Relaxed structures from a DFT study of Bi on Ge's site next to C on Ge's site in Ge (Fd-3m); at the measured lattice

They can include metastable forms, forms that only their symmetry keeps from distorting, and reference structures, such as a clean host or a free molecule. Many lattices were held, and may come from another functional. Learned potentials proposed many of the starting structures, and made any amorphous part.

A supercell with the defect (1 Bi, 1 C and 62 Ge atoms, charge -1), relaxed in r2SCAN:
64
Lattice="-11.3141 0.0001 0 -0.0001 11.3155 0 0 0 -11.3156" pbc="T T T"
Ge -10.712 0.416 -10.712
Ge -1.824 9.322 -10.737
Ge -4.945 0.729 -10.595
Ge -7.796 3.494 -10.607
Ge -2.128 3.547 -10.59
Ge -10.573 6.345 -10.585
Ge -4.891 6.408 -10.629
Ge -7.738 9.174 -10.589
Ge -0.714 2.016 -9.277
Ge -3.422 10.626 -9.288
Ge -6.38 2.099 -9.174
Ge -9.176 4.92 -9.177
Ge -3.515 4.975 -9.196
Ge -6.322 7.771 -9.185
Ge -0.665 7.785 -9.2
Ge -9.182 10.577 -9.212
Ge -7.819 0.689 -7.783
Ge -2.112 0.696 -7.764
Ge -10.625 3.481 -7.817
Ge -4.95 3.542 -7.801
Ge -7.759 6.354 -7.768
Ge -2.108 6.372 -7.786
Ge -10.573 9.169 -7.76
Ge -4.891 9.215 -7.823
Ge -9.205 2.107 -6.374
Ge -3.541 2.126 -6.381
Ge -6.35 4.941 -6.355
Ge -0.693 4.958 -6.372
Ge -3.515 7.783 -6.388
Ge -6.375 10.61 -6.404
Ge -0.685 10.595 -6.357
Ge -9.176 7.763 -6.334
Ge -5.015 0.735 -4.996
Ge -7.814 3.545 -4.96
Ge -2.137 3.541 -4.956
Ge -4.949 6.385 -4.957
Ge -2.128 9.176 -4.961
Ge -10.594 0.694 -4.93
Ge -10.625 6.402 -4.895
Ge -7.795 9.192 -4.908
Ge -3.636 10.572 -3.678
Ge -0.676 2.156 -3.572
Ge -6.404 2.13 -3.544
Ge -9.205 4.959 -3.521
Ge -3.541 4.967 -3.539
Ge -6.379 7.759 -3.514
Ge -0.713 7.862 -3.431
Ge -9.248 10.581 -3.444
Ge -7.778 0.693 -2.107
Ge -10.595 3.514 -2.11
Ge -5.016 3.583 -2.149
Ge -2.112 6.35 -2.111
Ge -7.819 6.368 -2.104
Ge -4.946 9.179 -2.143
Bi -2.021 0.453 -1.864
Ge -10.711 9.296 -1.831
Ge -9.249 2.03 -0.68
Ge -3.638 2.266 -0.67
Ge -0.685 4.942 -0.694
Ge -6.375 4.991 -0.709
Ge -9.182 7.798 -0.676
Ge -3.422 7.873 -0.724
Ge -6.334 10.605 -0.704
C -0.417 10.4 -0.5

A supercell with the defect (1 Bi, 1 C and 62 Ge atoms, charge -1), relaxed in PBEsol:
64
Lattice="-11.3141 0.0001 0 -0.0001 11.3155 0 0 0 -11.3156" pbc="T T T"
Ge -10.737 0.434 -10.739
Ge -1.848 9.325 -10.739
Ge -4.959 0.697 -10.579
Ge -7.81 3.487 -10.617
Ge -2.111 3.545 -10.579
Ge -10.586 6.344 -10.588
Ge -4.9 6.397 -10.617
Ge -7.757 9.174 -10.588
Ge -0.697 2.023 -9.266
Ge -3.436 10.599 -9.266
Ge -6.377 2.109 -9.185
Ge -9.182 4.919 -9.184
Ge -3.522 4.964 -9.185
Ge -6.332 7.769 -9.184
Ge -0.677 7.793 -9.208
Ge -9.206 10.579 -9.208
Ge -7.796 0.695 -7.797
Ge -2.117 0.703 -7.778
Ge -10.615 3.487 -7.812
Ge -4.952 3.539 -7.792
Ge -7.773 6.36 -7.774
Ge -2.108 6.383 -7.797
Ge -10.586 9.174 -7.758
Ge -4.9 9.202 -7.812
Ge -9.183 2.109 -6.379
Ge -3.535 2.122 -6.379
Ge -6.359 4.946 -6.36
Ge -0.692 4.964 -6.378
Ge -3.522 7.77 -6.379
Ge -6.377 10.594 -6.378
Ge -0.701 10.602 -6.361
Ge -9.182 7.769 -6.334
Ge -10.577 0.698 -4.96
Ge -4.977 0.726 -4.978
Ge -7.79 3.539 -4.953
Ge -2.139 3.564 -4.978
Ge -4.952 6.377 -4.953
Ge -2.111 9.164 -4.96
Ge -10.615 6.397 -4.901
Ge -7.81 9.202 -4.901
Ge -0.622 2.211 -3.625
Ge -3.624 10.524 -3.625
Ge -6.377 2.122 -3.536
Ge -9.183 4.964 -3.523
Ge -3.535 4.964 -3.536
Ge -6.377 7.77 -3.523
Ge -0.697 7.851 -3.437
Ge -9.264 10.599 -3.437
Ge -7.776 0.703 -2.117
Ge -10.577 3.546 -2.112
Ge -4.977 3.564 -2.14
Ge -7.796 6.383 -2.109
Ge -2.117 6.363 -2.117
Ge -4.959 9.164 -2.112
Bi -1.924 0.51 -1.925
Ge -10.737 9.325 -1.849
Ge -9.264 2.023 -0.698
Ge -0.701 4.947 -0.701
Ge -6.377 4.964 -0.693
Ge -9.206 7.793 -0.678
Ge -3.436 7.851 -0.698
Ge -6.36 10.602 -0.701
Ge -3.624 2.211 -0.623
C -0.505 10.407 -0.506

A supercell with the defect (1 Bi, 1 C and 62 Ge atoms, charge -1), relaxed in RPBE:
64
Lattice="-11.3141 0.0001 0 -0.0001 11.3155 0 0 0 -11.3156" pbc="T T T"
Ge -10.727 0.43 -10.729
Ge -1.843 9.315 -10.729
Ge -4.954 0.702 -10.586
Ge -7.812 3.484 -10.62
Ge -2.115 3.541 -10.586
Ge -10.586 6.342 -10.588
Ge -4.897 6.399 -10.62
Ge -7.755 9.174 -10.588
Ge -0.697 2.021 -9.27
Ge -3.435 10.599 -9.27
Ge -6.377 2.107 -9.188
Ge -9.181 4.917 -9.183
Ge -3.521 4.964 -9.188
Ge -6.33 7.768 -9.183
Ge -0.678 7.786 -9.2
Ge -9.198 10.58 -9.2
Ge -7.792 0.695 -7.793
Ge -2.118 0.704 -7.779
Ge -10.618 3.484 -7.813
Ge -4.954 3.541 -7.797
Ge -7.773 6.36 -7.775
Ge -2.109 6.379 -7.793
Ge -10.586 9.174 -7.756
Ge -4.897 9.206 -7.813
Ge -9.186 2.107 -6.378
Ge -3.538 2.125 -6.383
Ge -6.359 4.946 -6.361
Ge -0.69 4.963 -6.378
Ge -3.521 7.773 -6.378
Ge -6.376 10.592 -6.378
Ge -0.702 10.604 -6.36
Ge -9.181 7.769 -6.331
Ge -10.584 0.702 -4.955
Ge -4.982 0.73 -4.984
Ge -7.795 3.541 -4.956
Ge -2.143 3.569 -4.984
Ge -4.955 6.382 -4.956
Ge -2.115 9.172 -4.955
Ge -10.618 6.399 -4.899
Ge -7.812 9.206 -4.899
Ge -0.644 2.21 -3.625
Ge -3.623 10.545 -3.624
Ge -6.381 2.125 -3.539
Ge -9.186 4.964 -3.522
Ge -3.538 4.969 -3.539
Ge -6.377 7.774 -3.522
Ge -0.697 7.856 -3.436
Ge -9.269 10.599 -3.436
Ge -7.778 0.704 -2.118
Ge -10.584 3.541 -2.116
Ge -4.982 3.569 -2.144
Ge -7.792 6.379 -2.11
Ge -2.118 6.365 -2.118
Ge -4.954 9.172 -2.116
Bi -1.914 0.5 -1.915
Ge -10.727 9.315 -1.844
Ge -9.269 2.022 -0.697
Ge -0.702 4.946 -0.702
Ge -6.376 4.963 -0.691
Ge -9.198 7.786 -0.679
Ge -3.435 7.856 -0.697
Ge -6.359 10.604 -0.702
Ge -3.623 2.21 -0.644
C -0.479 10.381 -0.48
